Simulation summary

Compound; Space group; System; Method; Remark; Result
BH* → B* + H* on Ir(211); -; -; rev-vdW-DF2; not checked against measurements; ΔE_r (each adsorbed species calculated separately) -0.45 eV
Cl at an interstitial site in amorphous In-Ga-Zn oxide (In:Ga:Zn = 1:3:2 at. ratio); -; at a site where it rests at charge -1 as a chloride ion, with Cl bonded to Ga at 2.52 Å, Ga at 2.59 Å, Zn at 2.67 Å, Fermi level at the conduction band minimum, against ½Cl2; DFT-HSE06; "a learned potential made the glass; not checked against measurements; one site in one model"; defect formation energy E^f[X^q] for q = -1 -0.85 eV
amorphous InGaZnO4 (cooled at 3 K/ps); -; "Zn atom (bonded to 4 O; 3.43 Å from the defect) at an O vacancy (charge +2; the missing O was bonded to 2 In and 1 Ga; nearest metals In at 2.5 Å, In at 2.6 Å, Ga at 2.6 Å, Ga at 3.2 Å and Zn at 3.2 Å)"; LAK on r²SCAN geometries; "such values missed their lab check; a learned potential made the glass; the sign means little, as η is near 1"; nuclear quadrupole coupling constant C_Q of ⁶⁷Zn 21.3 MHz
c-elemental silicon; -; Nb at an interstitial site, lowest formation energy configuration for each q; DFT-HSE06; a charge isn't stable at this strain; change in defect formation energy at +2% biaxial strain in the (001) plane, most favorable orientation, charge state -1, Fermi level at the VBM -233 meV
the reaction CH2CC* + O* → CHCC* + OH* on Mo(321); -; -; r²SCAN+rVV10//rev-vdW-DF2; the same calculation in rev-vdW-DF2 missed its lab check; E_TS − E_IS, with the reactants adsorbed separately as the initial state 1.57 eV
gas-phase reaction WI6 + NH3 → WI5(NH2) + HI; -; -; ωB97M(2)//PBE0-D3(BJ); not checked against measurements; ΔH(298 K) of reaction 3.3 kJ/mol
formation of the ion–neutral complex InO⁺ from InO2 by electron impact in the gas phase (other products: O + 2e⁻); -; -; CCSD(T)//ωB97X-D3(BJ); "not checked against measurements; a large triples correction"; 0 K thermochemical threshold energy 11.29 eV
methylated a-SiO2 (SiOCH model) with 2.8 Si-CH3 and 1.4 OH per nm²; -; reaction O-H* + SiCl4 → O-SiCl3* + HCl, A = 1.45 nm², P = 10 Pa; transition-state theory on ωB97M-V//r²SCAN+rVV10; "r2SCAN+rVV10 missed its lab check on sticking probabilities; one patch of a glass that a learned potential made; the slab may have a lower form"; "Arrhenius activation energy of the surface reaction starting from the adsorbed state at 250 °C 1.02 eV; log10 k_fwd (k_fwd in s⁻¹, adsorbed reactant) at 250 °C 1.5; log10 of the back-reaction rate constant in s⁻¹ at 250 °C -3.2; log10 of the reaction probability at 250 °C -10.5"
the reaction CH3CH2CH2C* → CH3CH2CHC* + H* on Ru(0001); -; -; r²SCAN+rVV10//rev-vdW-DF2; the same calculation in rev-vdW-DF2 missed its lab check; activation energy (E_a) relative to the adsorbed reactant state 0.29 eV
θ-CuGa2; P4/mmm, #123; (111)-oriented single crystal, current direction [1-10], completely diffuse boundary scattering at the surfaces; r²SCAN + a Boltzmann size-effect model; "not checked against measurements; its bulk resistivity comes from a calculation that missed its lab check"; "ρ(295 K) of a square wire, w = h = 5 nm 25.9 uOhm cm; ρ(295 K) of a square wire, w = h = 10 nm 15.9 uOhm cm; ρ(295 K) of a square wire, w = h = 20 nm 10.9 uOhm cm"
β-Si3N4; P63/m; P on N's site, on the 6h site with 3 Si neighbours at a mean 1.74 Å; DD-RSH-CAM; -; "E(+/0) - E_VBM 1.51 eV; donor ionization energy (+/0) 5.37 eV; E(0/2−) - E_VBM 5.73 eV; E_CBM - E(0/2−) 1.15 eV"
polar orthorhombic (Pca21) ZrO2 with Ce on 6.25% of the cation sites; -; (111) layer strained biaxially by -2%, random alloy modelled by a single Zr30Ce2O64 SQS, no domain walls, long axis as 1 and polarization direction as 3, fluorite taken as the nonpolar reference; DFT (LDA); not checked against measurements; "C44 85 GPa; C55 93 GPa; C66 130 GPa"